compound	symmetry	case	method	remark	result
polar orthorhombic (Pca21) ZrO2 with Sr on 3.12% of the cation sites and compensating vacancies on 1.56% of the O sites	-	(001) layer biaxially strained by 0%, one Zr31SrO63 quasirandom cell, no configurational averaging	r2SCAN+rVV10	-	average effective coordination number of Sr 6.3; mean interatomic distance from Sr to its bonded neighbors 2.443 Å; average effective coordination number of Zr 6.6; mean interatomic distance from Zr to its bonded neighbors 2.143 Å; average effective coordination number of O 3.3; mean interatomic distance from O to its bonded neighbors 2.144 Å
low-density amorphous InGaZnO4 (5.24 g/cm³)	-	O atom (bonded to 1 In, 2 Ga and 1 Zn; to 1 In, 1 Ga and 1 Zn without the defect; 3.36 Å from the defect) at an O vacancy holding one H (charge -1; as H on metal; the missing O was bonded to 1 In, 2 Ga and 1 Zn; nearest metals Zn at 1.6 Å, In at 2.0 Å, Ga at 2.3 Å, In at 3.2 Å and Ga at 3.4 Å)	LAK on r2SCAN geometries	such values missed their lab check; a learned potential made the glass; it may ionize in a larger cell; metals trap two of the electrons, and in HSE06 such forms are almost never as stable as charge +1	¹⁷O quadrupole coupling constant (C_Q) -2.27 MHz
one fluorine atom incorporated on the aluminum sublattice of Al3Sc at 2.5 Å below the Al/Sc-terminated (111) face	-	F moves off-site on relaxation	rev-vdW-DF2	this method missed its lab check on pure metals	energy to replace one aluminum atom with fluorine, referred to gaseous HF less half a molecule of H2 and to solid aluminum 0.63 eV; E_segr from a like site at 4.9 Å depth to this site (negative if exothermic) -0.23 eV
NiAl3	Pnma	Ni interstitial (Ni_i)	DFT-PBEsol	not checked against measurements	effective E_f of the defect in stoichiometric material at 300 °C 1.16 eV
polar orthorhombic (Pca21) HfO2 with Ba on 3.12% of the cation sites and compensating vacancies on 1.56% of the O sites	-	(001) film, -2% biaxial strain, Hf31BaO63 SQS cell, homogeneous polarization switching with polar and spacer layers interchanged	DFT-r2SCAN	not checked against measurements	ferroelectric switching barrier 99.3 meV per formula unit; total energy change on polarization reversal with the dopant configuration frozen 37.9 meV per formula unit; spontaneous polarization Ps (half the switched charge along c) 53.8 μC/cm2
HfCp(NMe2)3 adsorbed on Ru(0001), with a full layer of H in fcc hollows	-	not dissociated, surface concentration 0.99E14 cm-2	r2SCAN+rVV10	at best metastable, as a reacted form is lower in r2SCAN+rVV10	shortest non-bonded adsorbate H to surface Ru distance 2.91 Å; largest Hf-C bond length change upon adsorption -0.071 Å; largest Hf-N bond length change upon adsorption 0.037 Å; largest C-N bond length change upon adsorption -0.010 Å
a single Cu adatom at an A step (with a square microfacet), with Ta in every second site of its edge, of Cu(111)	-	-	transition-state theory on r2SCAN+rVV10	this method missed its lab check on barriers; the added element's arrangement is assumed	hopping rate per path along the step edge, at its foot, at 25 °C 730000 s⁻¹; hopping rate per path along the step edge, at its foot, at 100 °C 1.6e+07 s⁻¹; hopping rate per path along the step edge, at its foot, at 250 °C 5.5e+08 s⁻¹; hopping rate per path along the step edge, at its foot, at 400 °C 3.9e+09 s⁻¹
TiSi2	Fddd	P interstitial defect (P_i), another low site, P takes a site of Si and pushes that atom out, P next to 5 Si and 5 Ti, host Si displaced off the lattice sites, 0.21 Å from the nearest ideal Si site	RPBE on rescaled r2SCAN geometries	not checked against measurements; a lower, broken-up form of the interstitial isn't counted	relative energy (above r2SCAN's most stable site, which has P next to 4 Si and 4 Ti, host Si displaced off the lattice sites; without zero-point energy) -0.01 eV